DFT results

With DFT-r2SCAN, we obtain for a Ge<sub>Al</sub> center in HfPdAgAl [F-43m] (1-in-8 replacement) a near-Fermi-level density of states (DOS, window half-width ≈ 0.4 eV) of 0.344 states/eV per atom.
With DFT-r2SCAN, we obtain for ZrIr<sub>2</sub>Zn(110) surface [Fm-3m] (slab thickness = 8.9 Å) a near-Fermi-level density of states (DOS, window half-width ≈ 0.2 eV) of 0.429 states/eV per atom.
With DFT-PBEsol, we obtain for Cu4Bi4Hf2O8Se3S [Amm2] a volume per atom of 14.8 Å³/atom.
With DFT-HSE06, we obtain for the (010) surface of CdHg2Zn2Se5 [Imm2] (4.2 Å film) a mean nearest-neighbor separation of 2.481 angstrom, a film thickness measured between the outermost atomic centers of 2.671 angstrom and a shortest interatomic distance of 2.377 angstrom.
With DFT-PBEsol, we obtain for Fe<sub>4</sub>NiAl<sub>5</sub>(110) surface [P4/mmm] (slab thickness = 6.1 Å) a total magnetic moment per atom of 0.60 Bohr magnetons per atom.
Calculations on SrPdSb(100) surface [I4<sub>1</sub>md] (slab thickness = 9.0 Å) with DFT-HSE06 yield a vacuum work function of 3.64 eV.
With DFT-r2SCAN, we obtain for Sr substituting for Y in YAl [Pm-3m] (1 in 16) a substitutional energy of 1.08 eV.
Calculations on Sr<sub>2</sub>NbN<sub>3</sub> [C2/c] with DSH yield a theoretical largest gap near E<sub>F</sub> of 3.990 eV and a theoretical energy gap between occupied and unoccupied states of 3.990 eV.
Calculations on MgScRhPd(110) surface [F-43m] (slab thickness = 6.7 Å) with optB86b-vdW (remark: doubtful: it includes the strain energy of another functional's geometry) yield a surface energy σ of 1.60 J m-2.
Calculations on a slab cut parallel to the (110) plane of TiNb (about 14 Å thick, with zinc in place of the outermost niobium) with DFT-PBEsol yield a mean nearest-neighbor separation of 2.678 angstrom, a vertical distance between the top and bottom atoms of 11.13 angstrom and a nearest-neighbour distance from a substitution site to the rest of the slab of 2.669 angstrom.
Calculations on a Se<sub>i</sub><sup>×</sup> center in YZrPSe [R3m] (28 atoms/cell) with v2-sregTM yield a near-Fermi-level density of states (DOS, window half-width ≈ 0.4 eV) of 0.355 states/eV per atom.
With DFT-r2SCAN, we obtain for a Pt<sub>La</sub><sup>×</sup> center in LaPt<sub>4</sub>Zn<sub>2</sub>Al [R-3m] (32 atoms/cell) a near-Fermi-level density of states (DOS, window half-width ≈ 0.4 eV) of 0.383 states/eV per atom.
Calculations on a Hg<sub>Tl</sub> center in Y<sub>3</sub>Tl [R-3m] (+0.75% biaxial strain in the (111) plane, 1/9 doping) with DFT-PBEsol yield a lattice parameter a of 6.816 angstrom, a unit cell dimension c of 8.236 angstrom, an average of the 12 shortest interatomic distances from the doping site of 3.376 angstrom and a relative change in mean atomic volume of -0.185 %.
With HSEsol, we obtain for tricalcium divanadate (Ca<sub>3</sub>V<sub>2</sub>O<sub>8</sub>) [C2/m] a theoretical largest gap near E<sub>F</sub> of 4.997 eV and a theoretical energy gap between occupied and unoccupied states of 4.997 eV. When Ca3V2O8 (R3c) is measured, the optical gap is 3.5 eV (fundamental absorption boundary, optical absorption).
Calculations on La<sub>3</sub>Mn<sub>2</sub>N<sub>5</sub>(100) surface [Immm] (slab thickness = 5.4 Å) with DFT-r2SCAN (remark: not the ground state; doubtful: the cell's symmetry or starting geometry may have kept it from a lower structure) yield a surface energy σ of 1.67 J m-2.
Calculations on CdClI [P21/m] with r2SCAN+D3(BJ)+SOC yield a formation energy per atom of -1.16 eV per atom.
Calculations on CaZn<sub>2</sub>GaAl(100) surface [I-4m2] (slab thickness = 8.1 Å) with EV93 (remark: doubtful) yield a vacuum work function of 3.44 eV.
With DFT-HSE06, we obtain for Na substituting for Sc in rock-salt ScS [Fm-3m] (1 in 16) (remark: doubtful: it includes the strain energy of another functional's geometry) a substitutional energy of 0.35 eV.
Calculations on Y<sub>2</sub>Sc<sub>4</sub>Sn<sub>3</sub>O<sub>2</sub>(101) surface [I4/mmm] (slab thickness = 8.5 Å) with r2SCAN+D3(BJ) yield an ionisation energy of 2.90 eV.
With PET-OMAD-S (machine-learned potential), we obtain for SrRu<sub>2</sub>GeAs [I4mm] a bulk modulus of 94 GPa.
Calculations on TiIr<sub>2</sub>In(110) surface [P4/mmm] (slab thickness = 6.3 Å) with DFT-r2SCAN yield a theoretical E<sub>g</sub> of 0.00 eV.
Calculations on Co<sub>2</sub>PdAl<sub>3</sub>(110) surface [P4/mmm] (slab thickness = 7.9 Å) with GAM yield a total magnetic moment per atom of 0.22 Bohr magnetons per atom.
With DD-PBE0, we obtain for Ca<sub>2</sub>ZnO<sub>3</sub> [Cmc2<sub>1</sub>] a theoretical largest gap near E<sub>F</sub> of 5.181 eV and a theoretical energy gap between occupied and unoccupied states of 5.181 eV.
With r2SCAN+SOC, we obtain for BaAg<sub>2</sub>AlSe<sub>4</sub>(100) surface [I222] (slab thickness = 10.4 Å) (remark: doubtful: a label or description may not fit the structure that was computed) a near-Fermi-level density of states (DOS, window half-width ≈ 0.2 eV) of 0.422 states/eV per atom.
With DFT-r2SCAN, we obtain for Pb<sub>3</sub>ZrTiSnO<sub>9</sub> [Cm] a hole effective mass (harmonic mean over directions) of 0.732 mₑ and a mixing enthalpy with respect to Cm Pb<sub>3</sub>Ti<sub>2</sub>SnO<sub>9</sub> and Cm Pb<sub>3</sub>Zr<sub>2</sub>SnO<sub>9</sub> of 1.981 meV atom⁻¹.
Calculations on a V<sub>Se</sub><sup>×</sup> center (site 5 of 5) in Hf<sub>4</sub>TiSe<sub>10</sub> [P-3m1] (45-atom cell, μ<sub>i</sub> = μ<sub>i</sub>(pure element)) with r2SCAN+D3(BJ) yield a formation energy E<sub>f</sub> of 4.06 eV.
Calculations on a V<sub>Mo</sub><sup>×</sup> center in W<sub>2</sub>MoN<sub>3</sub> [P1] (36 atoms/cell) with DFT-r2SCAN yield a near-Fermi-level density of states (DOS, window half-width ≈ 0.4 eV) of 0.444 states/eV per atom.
With DFT-r2SCAN, we obtain for a Ta<sub>Sc</sub> center in rhombohedral ScCuO<sub>2</sub> (1-in-7 replacement) a lattice parameter a of 3.220 angstrom, a unit cell dimension c of 17.14 angstrom, an average of the 6 shortest interatomic distances from the doping site of 2.077 angstrom and a relative change in mean atomic volume of 0.033 %.
With r2SCAN+rVV10, we obtain for Mn substituting for Y in ThSi2-type YSi2 [I41/amd] (1 in 10) a near-Fermi-level density of states (DOS, window half-width ≈ 0.4 eV) of 0.420 states/eV per atom, an electron spin polarization in an energy window around E<sub>F</sub> of -3.26 %, a total spin moment m<sub>s</sub> of the cell of 4.022 μ_B and a largest local spin magnetic moment μ<sub>spin</sub> of 3.808 μ_B.
With DFT-HSE06, we obtain for GaBAs<sub>2</sub> [Fmm2] a theoretical largest gap near E<sub>F</sub> of 1.303 eV and a theoretical energy gap between occupied and unoccupied states of 1.303 eV.
With DFT-r2SCAN, we obtain for caesium trifluoromethoxide (CsCOF<sub>3</sub>) [P2<sub>1</sub>/c] a theoretical largest gap near E<sub>F</sub> of 6.933 eV and a theoretical energy gap between occupied and unoccupied states of 6.933 eV.
Calculations on Zr<sub>2</sub>Ni<sub>4</sub>ZnAl [P-3m1] with SevenNet-0 (machine-learned potential) (remark: without LO-TO splitting) yield an ω<sub>max</sub>(Γ) of 307 cm^-1.